First-principles data

| formula | symmetry | system | method | remark | result |
|---|---|---|---|---|---|
| the reaction Rh(acac)(CO)2* → Rh(CH3C(O)CHC(CH2)O)(CO)2* + H* on Rh(111) precovered with 10.2 O per nm² | - | 1.57 nm² cell, acac: acetylacetonate | r²SCAN+rVV10//rev-vdW-DF2 | the same calculation in rev-vdW-DF2 missed its lab check on clean surfaces' barriers; the slab's lower magnetic state isn't used | activation barrier relative to the adsorbed reactant 1.55 eV; E_a,app (from the gas-phase reactant) 0.15 eV |
| monoclinic HfO2 | P21/c | complex formed by In on the Hf site and C on the O site, charge +3, at a 3-fold site of O, C1 symmetry, local vibrational mode: the highest of 3 | r²SCAN | its lab check passed, but had no case like this; the structure may be metastable in r2SCAN | harmonic vibrational frequency 1044 cm^-1; harmonic frequency with ¹³C substituted for ¹²C at the defect C atom 1015 cm^-1; ¹⁸O-labelled mode wavenumber in the harmonic approximation (label replacing one ¹⁶O at 1.40 Å from the C of the defect) 1035 cm^-1 |
| the reaction CHC(O)O* → CO2* + CH* on Ru(10-11) | - | - | harmonic transition-state theory on RPBE//rev-vdW-DF2 | - | log10 k_f(200 °C) in s⁻¹ 5.2; log10 k_f(300 °C) in s⁻¹ 6.5; log10 k_f(400 °C) in s⁻¹ 7.5; log10 of the backward rate constant in site⁻¹ s⁻¹ at 300 °C and unit coverages -0.1 |
| gas-phase reaction MnCp(CO)2(NH3) → MnCp(CO)2 + NH3 | - | - | r²SCAN-D4//PBE0-D3(BJ) | this method missed its lab check; a ground state's spin is unsure | BDE at 298 K 118.0 kJ/mol |
| bare Mo(110) | - | Pt atom (bonded to 3 C, and to 3 Mo of the surface) of intact adsorbed Pt(MeCp)Me3, coverage 0.89 per nm² | RPBE ΔSCF on r²SCAN+rVV10 geometries | not checked against measurements; partly dissociated, with a bond stretched by over 18%; less sure for a transition metal in a compound | core-level Pt 4f7/2 binding-energy shift (relative to Pt bonded to 8 C in gaseous Pt(MeCp)Me3, after adding the adsorbate-free surface's work function) -1.93 eV |
| Al(CH3)3Cl* fragmentation step giving Al(CH3)2Cl* + CH3* on an Al3Sc(111) slab with an Al/Sc mixed termination | - | - | harmonic transition-state theory on rev-vdW-DF2 | this method missed its lab check on barriers | log10 of the backward rate constant in site⁻¹ s⁻¹ at 300 °C and unit coverages 3.4 |
| Sb on Ge's site in free-standing monolayer GeSe (puckered) | - | - | r²SCAN+rVV10 + spin-orbit coupling | the same atoms are lower as another defect; an unsure charge correction; such values missed their lab check | charge-state transition level (-/2-) referenced to the VBM 2.01 eV; charge-state transition level (-/2-) under the CBM -0.44 eV; ε(-1/-2) vs. vacuum -2.96 eV |
| monoclinic P21/c HfO2 doped with 6.25% Ti on the cation sites | - | in-plane lattice fixed to the polar phase's (001) plane at 0% biaxial strain, most stable orientation of this phase, one Hf30Ti2O64 special quasirandom structure | r²SCAN | not checked against measurements | calculated band gap (counting any defect levels) 3.4 eV |